First-principles data

Compound, Symmetry, Case, Functional, Remark, Result
K4Li2AlGaP4, I222, +0.75% biaxial strain in the (001) plane, DFT (PBEsol), -, calculated band-gap energy 1.62 eV
TiTaCo4Ni2, Pmm2, -, DFT (PBEsol), without LO-TO splitting, top zone-centre optical mode 278 cm^-1